Computed values

| formula | system | functional | remark | result |
|---|---|---|---|---|
| non-crystalline InGaZnO4 | In atom (neighbours O at 2.10, 2.14, 2.20, 2.28, 2.29 and 2.32 Å; nearest metal Zn at 3.01 Å; 3.93 Å from the defect) at an O vacancy (charge +1; the missing O was bonded to 1 In, 1 Ga and 2 Zn; nearest metals Ga at 1.9 Å, Zn at 2.3 Å, In at 2.4 Å, Zn at 2.4 Å and In at 3.6 Å) | HSE06 on r2SCAN geometries | not checked against measurements; a learned potential made the glass; it may ionize in a larger cell; this method's Ga and In couplings were 30 to 70% too small in two measured radicals; the isotropic part lacks core polarization; this form is never the stable one in HSE06 | isotropic ¹¹⁵In hyperfine coupling 76.5 MHz; principal ¹¹⁵In hyperfine value (smallest in size) 74.4 MHz; principal ¹¹⁵In hyperfine value (middle in size) 74.6 MHz; principal ¹¹⁵In hyperfine value (largest in size) 80.4 MHz |
| amorphous In-Ga-O with In:Ga = 1:5 | In atom (neighbours O at 2.08, 2.08, 2.17, 2.22 and 2.29 Å; H at 2.38 Å; nearest metal Ga at 3.06 Å; 2.38 Å from the defect) at an O vacancy holding two H (charge +1; as H2; the missing O was bonded to 1 In and 2 Ga; nearest metals Ga at 1.9 Å, Ga at 2.2 Å, In at 2.4 Å, Ga at 3.3 Å and Ga at 3.6 Å) | LAK on r2SCAN geometries | not checked against measurements; a learned potential made the glass; the isotropic part lacks core polarization; this form is never the stable one in HSE06 | isotropic ¹¹⁵In hyperfine coupling 166 MHz; principal ¹¹⁵In hyperfine value (smallest in size) 151 MHz; principal ¹¹⁵In hyperfine value (middle in size) 154 MHz; principal ¹¹⁵In hyperfine value (largest in size) 193 MHz |
| amorphous In-Ga-Zn oxide (In:Ga:Zn = 1:1:2) | In atom (neighbours O at 1.99, 2.10, 2.13, 2.14 and 2.16 Å; nearest metal Zn at 3.03 Å; 4.24 Å from the defect) at interstitial H (charge 0; as H on metal; nearest metals Zn at 1.7 Å, In at 2.2 Å, Zn at 2.4 Å, Zn at 2.6 Å and Zn at 3.2 Å) | LAK on r2SCAN geometries | a learned potential made the glass; the structure isn't a minimum in HSE06; the isotropic part lacks core polarization; this form is never the stable one in HSE06 | isotropic ¹¹⁵In hyperfine coupling -32.0 MHz; principal ¹¹⁵In hyperfine value (smallest in size) -28.9 MHz; principal ¹¹⁵In hyperfine value (middle in size) -33.2 MHz; principal ¹¹⁵In hyperfine value (largest in size) -33.7 MHz |
| amorphous oxide with a metal composition of In:Ga:Zn = 2:1:1 | In atom (neighbours O at 2.06, 2.13, 2.19, 2.26 and 2.34 Å; nearest metal In at 3.04 Å; 2.49 Å from the defect) at an O vacancy (charge +1; the missing O was bonded to 4 In; nearest metals In at 1.9 Å, In at 2.3 Å, In at 2.5 Å, In at 2.7 Å and In at 3.6 Å) | HSE06 on r2SCAN geometries | not checked against measurements; a learned potential made the glass; this method's Ga and In couplings were 30 to 70% too small in two measured radicals; the isotropic part lacks core polarization; this form is never the stable one in HSE06 | isotropic ¹¹⁵In hyperfine coupling 172 MHz; principal ¹¹⁵In hyperfine value (smallest in size) 163 MHz; principal ¹¹⁵In hyperfine value (middle in size) 164 MHz; principal ¹¹⁵In hyperfine value (largest in size) 190 MHz |
| amorphous In-Zn-O with In:Zn = 5:1 | In atom (neighbours O at 2.07, 2.11, 2.11, 2.18, 2.40 and 2.44 Å; nearest metal In at 3.12 Å; 4.98 Å from the defect) at an O vacancy holding one H (charge 0; as H on metal; the missing O was bonded to 3 In and 1 Zn; nearest metals Zn at 2.1 Å, In at 2.1 Å, In at 2.2 Å, In at 2.4 Å and In at 3.4 Å) | r²SCAN | not checked against measurements; a learned potential made the glass; it may ionize in a larger cell; this method's Ga and In couplings were 30 to 70% too small in two measured radicals; the isotropic part lacks core polarization; this form is never the stable one in HSE06 | isotropic ¹¹⁵In hyperfine coupling 69.0 MHz; principal ¹¹⁵In hyperfine value (smallest in size) 67.6 MHz; principal ¹¹⁵In hyperfine value (middle in size) 67.7 MHz; principal ¹¹⁵In hyperfine value (largest in size) 71.6 MHz |
| amorphous In-Ga-Zn oxide (In:Ga:Zn = 1:1:4) | In atom (neighbours O at 2.07, 2.13, 2.17, 2.26, 2.34 and 2.35 Å; nearest metal Ga at 2.96 Å; 4.66 Å from the defect) at an O vacancy (charge +1; the missing O was bonded to 4 Zn; nearest metals Zn at 1.8 Å, Zn at 1.9 Å, Zn at 2.0 Å, Zn at 3.0 Å and Zn at 3.3 Å) | HSE06 on r2SCAN geometries | not checked against measurements; a learned potential made the glass; it may ionize in a larger cell; this method's Ga and In couplings were 30 to 70% too small in two measured radicals; the isotropic part lacks core polarization; this form is never the stable one in HSE06 | isotropic ¹¹⁵In hyperfine coupling 154 MHz; principal ¹¹⁵In hyperfine value (smallest in size) 153 MHz; principal ¹¹⁵In hyperfine value (middle in size) 153 MHz; principal ¹¹⁵In hyperfine value (largest in size) 157 MHz |
| amorphous In-Zn oxide (In:Zn = 1:2) | In atom (neighbours O at 2.14, 2.16, 2.17, 2.18, 2.22 and 2.28 Å; nearest metal Zn at 3.12 Å; 5.46 Å from the defect) at an O vacancy holding one H (charge 0; as H on metal; the missing O was bonded to 1 In and 3 Zn; nearest metals Zn at 2.0 Å, Zn at 2.2 Å, Zn at 2.3 Å, In at 2.4 Å and Zn at 2.7 Å) | r²SCAN | not checked against measurements; a learned potential made the glass; it may ionize in a larger cell; this method's Ga and In couplings were 30 to 70% too small in two measured radicals; the isotropic part lacks core polarization; this form is never the stable one in HSE06 | isotropic ¹¹⁵In hyperfine coupling 32.8 MHz; principal ¹¹⁵In hyperfine value (smallest in size) 32.0 MHz; principal ¹¹⁵In hyperfine value (middle in size) 32.4 MHz; principal ¹¹⁵In hyperfine value (largest in size) 34.0 MHz |
| amorphous In-Zn-O with In:Zn = 1:1 | In atom (neighbours O at 2.14, 2.16, 2.19, 2.30, 2.37 and 2.40 Å; nearest metal Zn at 3.27 Å; 4.62 Å from the defect) at an O vacancy (charge +1; the missing O was bonded to 2 In and 1 Zn; nearest metals In at 1.9 Å, In at 2.0 Å, Zn at 2.1 Å, Zn at 3.4 Å and Zn at 3.4 Å) | LAK on r2SCAN geometries | not checked against measurements; a learned potential made the glass; it may ionize in a larger cell; the isotropic part lacks core polarization; this form is never the stable one in HSE06 | isotropic ¹¹⁵In hyperfine coupling 70.5 MHz; principal ¹¹⁵In hyperfine value (smallest in size) 69.6 MHz; principal ¹¹⁵In hyperfine value (middle in size) 69.7 MHz; principal ¹¹⁵In hyperfine value (largest in size) 72.1 MHz |
| amorphous In-Ga-O with In:Ga = 1:1 | In atom (neighbours O at 2.11, 2.12, 2.15, 2.16, 2.21 and 2.43 Å; nearest metal Ga at 2.94 Å; 4.99 Å from the defect) at an O vacancy (charge +1; the missing O was bonded to 1 In and 2 Ga; nearest metals Ga at 1.7 Å, In at 1.9 Å, Ga at 2.6 Å, Ga at 3.3 Å and In at 3.4 Å) | r²SCAN | not checked against measurements; a learned potential made the glass; this method's Ga and In couplings were 30 to 70% too small in two measured radicals; the isotropic part lacks core polarization; this form is never the stable one in HSE06 | isotropic ¹¹⁵In hyperfine coupling 48.5 MHz; principal ¹¹⁵In hyperfine value (smallest in size) 46.5 MHz; principal ¹¹⁵In hyperfine value (middle in size) 46.8 MHz; principal ¹¹⁵In hyperfine value (largest in size) 52.1 MHz |
| amorphous oxide with a metal composition of In:Ga:Zn = 1:2:1 | In atom (neighbours O at 2.08, 2.09, 2.16, 2.18 and 2.25 Å; nearest metal Ga at 3.18 Å; 4.52 Å from the defect) at an O vacancy (charge +1; the missing O was bonded to 1 In, 2 Ga and 1 Zn; nearest metals Ga at 1.8 Å, In at 1.9 Å, Ga at 2.5 Å, Zn at 2.6 Å and Ga at 3.8 Å) | LAK on r2SCAN geometries | not checked against measurements; a learned potential made the glass; the isotropic part lacks core polarization; this form is never the stable one in HSE06 | isotropic ¹¹⁵In hyperfine coupling 77.0 MHz; principal ¹¹⁵In hyperfine value (smallest in size) 75.0 MHz; principal ¹¹⁵In hyperfine value (middle in size) 75.0 MHz; principal ¹¹⁵In hyperfine value (largest in size) 80.0 MHz |
| amorphous oxide with a metal composition of In:Ga:Zn = 2:1:2 | In atom (neighbours O at 2.05, 2.16, 2.16, 2.18 and 2.39 Å; nearest metal Zn at 3.05 Å; 2.12 Å from the defect) at an O vacancy (charge +1; the missing O was bonded to 2 In and 1 Ga; nearest metals In at 1.7 Å, In at 2.1 Å, Ga at 2.1 Å, Ga at 3.2 Å and Zn at 3.4 Å) | r²SCAN | not checked against measurements; a learned potential made the glass; it may ionize in a larger cell; this method's Ga and In couplings were 30 to 70% too small in two measured radicals; the isotropic part lacks core polarization; this form is never the stable one in HSE06 | isotropic ¹¹⁵In hyperfine coupling 788 MHz; principal ¹¹⁵In hyperfine value (smallest in size) 747 MHz; principal ¹¹⁵In hyperfine value (middle in size) 753 MHz; principal ¹¹⁵In hyperfine value (largest in size) 864 MHz |
| amorphous oxide with a metal composition of In:Ga:Zn = 10:1:1 | In atom (neighbours O at 2.06, 2.10, 2.15, 2.23 and 2.33 Å; nearest metal In at 2.96 Å; 2.34 Å from the defect) at an O vacancy (charge +1; the missing O was bonded to 2 In and 1 Ga; nearest metals Ga at 2.0 Å, In at 2.3 Å, In at 2.7 Å, Zn at 3.6 Å and Ga at 3.8 Å) | HSE06 on r2SCAN geometries | not checked against measurements; a learned potential made the glass; this method's Ga and In couplings were 30 to 70% too small in two measured radicals; the isotropic part lacks core polarization; this form is never the stable one in HSE06 | isotropic ¹¹⁵In hyperfine coupling 461 MHz; principal ¹¹⁵In hyperfine value (smallest in size) 436 MHz; principal ¹¹⁵In hyperfine value (middle in size) 437 MHz; principal ¹¹⁵In hyperfine value (largest in size) 512 MHz |
| amorphous In-Zn-O with In:Zn = 1:3 | In atom (neighbours O at 2.07, 2.07, 2.16, 2.22 and 2.35 Å; nearest metal Zn at 3.16 Å; 4.99 Å from the defect) at an O vacancy (charge +1; the missing O was bonded to 2 In and 2 Zn; nearest metals Zn at 1.8 Å, In at 2.1 Å, Zn at 2.2 Å, In at 2.9 Å and Zn at 3.0 Å) | HSE06 on r2SCAN geometries | not checked against measurements; a learned potential made the glass; it may ionize in a larger cell; this method's Ga and In couplings were 30 to 70% too small in two measured radicals; the isotropic part lacks core polarization; this form is never the stable one in HSE06 | isotropic ¹¹⁵In hyperfine coupling 40.5 MHz; principal ¹¹⁵In hyperfine value (smallest in size) 37.9 MHz; principal ¹¹⁵In hyperfine value (middle in size) 38.2 MHz; principal ¹¹⁵In hyperfine value (largest in size) 45.4 MHz |
| amorphous In-Ga-Zn oxide (In:Ga:Zn = 5:1:3) | In atom (neighbours O at 2.08, 2.15, 2.18, 2.22, 2.31 and 2.37 Å; nearest metal Zn at 3.01 Å; 2.67 Å from the defect) at interstitial H (charge 0; as H on metal; nearest metals Zn at 1.7 Å, In at 2.7 Å, In at 2.9 Å, Zn at 2.9 Å and In at 3.5 Å) | HSE06 on r2SCAN geometries | a learned potential made the glass; the structure isn't a minimum in HSE06; this method's Ga and In couplings were 30 to 70% too small in two measured radicals; the isotropic part lacks core polarization; this form is never the stable one in HSE06 | isotropic ¹¹⁵In hyperfine coupling -83.5 MHz; principal ¹¹⁵In hyperfine value (smallest in size) -81.4 MHz; principal ¹¹⁵In hyperfine value (middle in size) -83.4 MHz; principal ¹¹⁵In hyperfine value (largest in size) -85.7 MHz |
| amorphous oxide with a metal composition of In:Ga:Zn = 4:1:1 | In atom (neighbours O at 2.14, 2.15, 2.18, 2.22 and 2.48 Å; nearest metal Zn at 2.90 Å; 5.97 Å from the defect) at an O vacancy holding one H (charge 0; as H on metal; the missing O was bonded to 3 In and 1 Zn; nearest metals Zn at 1.6 Å, In at 2.1 Å, In at 2.2 Å, In at 3.6 Å and In at 3.6 Å) | HSE06 on r2SCAN geometries | not checked against measurements; a learned potential made the glass; this method's Ga and In couplings were 30 to 70% too small in two measured radicals; the isotropic part lacks core polarization; this form is never the stable one in HSE06 | isotropic ¹¹⁵In hyperfine coupling 518 MHz; principal ¹¹⁵In hyperfine value (smallest in size) 481 MHz; principal ¹¹⁵In hyperfine value (middle in size) 482 MHz; principal ¹¹⁵In hyperfine value (largest in size) 591 MHz |
| amorphous In-Zn-O with In:Zn = 2:1 | metal with the most spin at an O vacancy holding one H (charge 0; with one electron trapped on metals) | LAK on r2SCAN geometries | not checked against measurements; a learned potential made the glass; the isotropic part lacks core polarization; such forms are almost never the stable ones; most sites may ionize in a larger cell; some sites aren't minima in HSE06 | isotropic ¹¹⁵In hyperfine coupling (mean over 4 sites where that is In) 3209 MHz; isotropic ¹¹⁵In hyperfine coupling (lowest of 4 sites where that is In) 2101 MHz; isotropic ¹¹⁵In hyperfine coupling (highest of 4 sites where that is In) 4617 MHz; scatter (1σ) of the isotropic ¹¹⁵In hyperfine coupling (over 4 sites where that is In) 1126 MHz |
| amorphous In-Ga-Zn oxide (In:Ga:Zn = 2:1:3) | In atom (neighbours O at 2.10, 2.15, 2.16, 2.24, 2.25 and 2.61 Å; nearest metal Zn at 3.07 Å; 4.89 Å from the defect) at an O vacancy (charge +1; the missing O was bonded to 1 In and 2 Zn; nearest metals In at 1.4 Å, Zn at 2.5 Å, Zn at 2.8 Å, In at 3.0 Å and Zn at 3.2 Å) | r²SCAN | not checked against measurements; a learned potential made the glass; this method's Ga and In couplings were 30 to 70% too small in two measured radicals; the isotropic part lacks core polarization; this form is never the stable one in HSE06 | isotropic ¹¹⁵In hyperfine coupling 50.3 MHz; principal ¹¹⁵In hyperfine value (smallest in size) 49.3 MHz; principal ¹¹⁵In hyperfine value (middle in size) 49.5 MHz; principal ¹¹⁵In hyperfine value (largest in size) 52.0 MHz |
| amorphous In-Ga-Zn oxide (In:Ga:Zn = 4:2:3) | In atom (neighbours O at 2.14, 2.19, 2.19, 2.19, 2.21 and 2.22 Å; nearest metal Zn at 3.28 Å; 3.43 Å from the defect) at interstitial H (charge 0; as H on metal; nearest metals Zn at 1.8 Å, In at 2.0 Å, Zn at 3.1 Å, In at 3.1 Å and Zn at 3.1 Å) | HSE06 on r2SCAN geometries | a learned potential made the glass; the structure isn't a minimum in HSE06; this method's Ga and In couplings were 30 to 70% too small in two measured radicals; the isotropic part lacks core polarization; this form is never the stable one in HSE06 | isotropic ¹¹⁵In hyperfine coupling -46.1 MHz; principal ¹¹⁵In hyperfine value (smallest in size) -45.4 MHz; principal ¹¹⁵In hyperfine value (middle in size) -45.9 MHz; principal ¹¹⁵In hyperfine value (largest in size) -47.1 MHz |
| non-crystalline In2O3 | In atom (neighbours O at 2.12, 2.18, 2.21 and 2.21 Å; H at 1.80 Å; nearest metal In at 3.26 Å; 1.8 Å from the defect) at an O vacancy holding one H (charge 0; as H on metal; the missing O was bonded to 3 In; nearest metals In at 2.1 Å, In at 2.5 Å, In at 2.5 Å, In at 3.3 Å and In at 3.6 Å) | r²SCAN | not checked against measurements; a learned potential made the glass; it may ionize in a larger cell; this method's Ga and In couplings were 30 to 70% too small in two measured radicals; the isotropic part lacks core polarization; this form is never the stable one in HSE06 | isotropic ¹¹⁵In hyperfine coupling 416 MHz; principal ¹¹⁵In hyperfine value (smallest in size) 399 MHz; principal ¹¹⁵In hyperfine value (middle in size) 400 MHz; principal ¹¹⁵In hyperfine value (largest in size) 449 MHz |
| amorphous oxide with a metal composition of In:Ga:Zn = 1:3:2 | In atom (neighbours O at 2.05, 2.14, 2.18, 2.18, 2.25 and 2.51 Å; nearest metal Ga at 2.93 Å; 5.22 Å from the defect) at an O vacancy holding one H (charge 0; as H on metal; the missing O was bonded to 3 Ga; nearest metals Ga at 1.9 Å, Ga at 1.9 Å, Ga at 2.0 Å, Ga at 3.3 Å and Ga at 3.3 Å) | LAK on r2SCAN geometries | not checked against measurements; a learned potential made the glass; it may ionize in a larger cell; the isotropic part lacks core polarization; this form is never the stable one in HSE06 | isotropic ¹¹⁵In hyperfine coupling 259 MHz; principal ¹¹⁵In hyperfine value (smallest in size) 255 MHz; principal ¹¹⁵In hyperfine value (middle in size) 256 MHz; principal ¹¹⁵In hyperfine value (largest in size) 267 MHz |
| amorphous In-Ga-O with In:Ga = 1:2 | In atom (neighbours O at 2.07, 2.09, 2.10 and 2.14 Å; H at 1.93 Å; nearest metal Ga at 3.22 Å; 1.93 Å from the defect) at an O vacancy holding one H (charge 0; as H on metal; the missing O was bonded to 2 In and 1 Ga; nearest metals In at 1.8 Å, Ga at 1.9 Å, In at 2.4 Å, Ga at 3.2 Å and Ga at 3.3 Å) | HSE06 on r2SCAN geometries | not checked against measurements; a learned potential made the glass; it may ionize in a larger cell; this method's Ga and In couplings were 30 to 70% too small in two measured radicals; the isotropic part lacks core polarization; this form is never the stable one in HSE06 | isotropic ¹¹⁵In hyperfine coupling 1079 MHz; principal ¹¹⁵In hyperfine value (smallest in size) 1040 MHz; principal ¹¹⁵In hyperfine value (middle in size) 1043 MHz; principal ¹¹⁵In hyperfine value (largest in size) 1153 MHz |
| amorphous oxide with a metal composition of In:Ga:Zn = 3:1:1 | In atom (neighbours O at 2.10, 2.18, 2.20 and 2.21 Å; nearest metal In at 3.09 Å; 1.87 Å from the defect) with the most spin in its sphere at an O vacancy (charge +1; the missing O was bonded to 3 In; nearest metals In at 1.9 Å, In at 2.1 Å, In at 2.7 Å, Zn at 3.2 Å and In at 3.6 Å) | HSE06 on r2SCAN geometries | not checked against measurements; a learned potential made the glass; this method's Ga and In couplings were 30 to 70% too small in two measured radicals; the isotropic part lacks core polarization; this form is never the stable one in HSE06 | isotropic ¹¹⁵In hyperfine coupling 2250 MHz; principal ¹¹⁵In hyperfine value (smallest in size) 2168 MHz; principal ¹¹⁵In hyperfine value (middle in size) 2170 MHz; principal ¹¹⁵In hyperfine value (largest in size) 2412 MHz |
| amorphous oxide with a metal composition of In:Ga:Zn = 5:1:6 | In atom (neighbours O at 2.04, 2.05, 2.06 and 2.07 Å; nearest metal Zn at 3.10 Å; 4.34 Å from the defect) at an O vacancy holding one H (charge 0; as H on metal; the missing O was bonded to 1 In and 3 Zn; nearest metals Zn at 1.9 Å, Zn at 2.0 Å, In at 2.2 Å, Zn at 2.2 Å and Zn at 3.1 Å) | r²SCAN | not checked against measurements; a learned potential made the glass; it may ionize in a larger cell; this method's Ga and In couplings were 30 to 70% too small in two measured radicals; the isotropic part lacks core polarization; this form is never the stable one in HSE06 | isotropic ¹¹⁵In hyperfine coupling 285 MHz; principal ¹¹⁵In hyperfine value (smallest in size) 281 MHz; principal ¹¹⁵In hyperfine value (middle in size) 282 MHz; principal ¹¹⁵In hyperfine value (largest in size) 291 MHz |
| amorphous In-Ga-Zn oxide (In:Ga:Zn = 1:4:1) | In atom (neighbours O at 2.08, 2.10, 2.12, 2.18, 2.21 and 2.51 Å; nearest metal Ga at 2.80 Å; 2.24 Å from the defect) at an O vacancy (charge +1; the missing O was bonded to 1 In and 2 Ga; nearest metals Ga at 1.5 Å, Ga at 1.8 Å, In at 2.2 Å, Ga at 3.4 Å and In at 3.4 Å) | r²SCAN | not checked against measurements; a learned potential made the glass; this method's Ga and In couplings were 30 to 70% too small in two measured radicals; the isotropic part lacks core polarization; this form is never the stable one in HSE06 | isotropic ¹¹⁵In hyperfine coupling -42.9 MHz; principal ¹¹⁵In hyperfine value (smallest in size) -41.9 MHz; principal ¹¹⁵In hyperfine value (middle in size) -42.6 MHz; principal ¹¹⁵In hyperfine value (largest in size) -44.2 MHz |
| amorphous In-Zn-O with In:Zn = 1:5 | In atom (neighbours O at 2.08, 2.09, 2.09 and 2.11 Å; nearest metal Zn at 2.99 Å; 2.49 Å from the defect) at an O vacancy (charge +1; the missing O was bonded to 1 In and 4 Zn; nearest metals Zn at 2.0 Å, Zn at 2.0 Å, Zn at 2.0 Å, In at 2.5 Å and Zn at 2.7 Å) | LAK on r2SCAN geometries | not checked against measurements; a learned potential made the glass; it may ionize in a larger cell; the isotropic part lacks core polarization; this form is never the stable one in HSE06 | isotropic ¹¹⁵In hyperfine coupling 65.0 MHz; principal ¹¹⁵In hyperfine value (smallest in size) 59.0 MHz; principal ¹¹⁵In hyperfine value (middle in size) 60.0 MHz; principal ¹¹⁵In hyperfine value (largest in size) 77.0 MHz |